Computed values

crystal, symmetry, theory, result
Na2BSO4F3, "P-1, #2", r²SCAN + spin-orbit coupling, SOC-induced valence-band spin splitting 0.00 meV; coefficient α of the SOC-induced valence-band spin splitting 0.00 eV Å; SOC-induced conduction-band spin splitting 0.00 meV; conduction-band spin-splitting constant α 0.00 eV Å
Rh2S2BrCl, "Cm, #8", r²SCAN + spin-orbit coupling, SOC-induced valence-band spin splitting 12 meV; coefficient α of the SOC-induced valence-band spin splitting 0.10 eV Å; SOC-induced conduction-band spin splitting 0.00 meV
CaH4C4O6, "C2221, #20", r²SCAN + spin-orbit coupling, SOC-induced valence-band spin splitting 1 meV; SOC-induced conduction-band spin splitting 0.00 meV
CsZnScTe3, "Cmcm, #63", r²SCAN + spin-orbit coupling, SOC-induced valence-band spin splitting 0.00 meV; coefficient α of the SOC-induced valence-band spin splitting 0.00 eV Å; SOC-induced conduction-band spin splitting 0.00 meV; conduction-band spin-splitting constant α 0.00 eV Å
La(SeH)2Cl, P21/m, r²SCAN + spin-orbit coupling, SOC-induced valence-band spin splitting 0.00 meV; coefficient α of the SOC-induced valence-band spin splitting 0.00 eV Å; SOC-induced conduction-band spin splitting 0.00 meV; conduction-band spin-splitting constant α 0.00 eV Å
SrZnOS, P212121, r²SCAN + spin-orbit coupling, SOC-induced valence-band spin splitting 10 meV; coefficient α of the SOC-induced valence-band spin splitting 0.13 eV Å; SOC-induced conduction-band spin splitting 0.00 meV
K3NpO4(OH)2, "Pccn, #56", r²SCAN + spin-orbit coupling, SOC-induced valence-band spin splitting 0.00 meV; coefficient α of the SOC-induced valence-band spin splitting 0.00 eV Å; SOC-induced conduction-band spin splitting 0.00 meV; conduction-band spin-splitting constant α 0.00 eV Å
Sc2Te3, "Fdd2, #43", r²SCAN + spin-orbit coupling, SOC-induced valence-band spin splitting 120 meV; coefficient α of the SOC-induced valence-band spin splitting 1.7 eV Å; SOC-induced conduction-band spin splitting 3 meV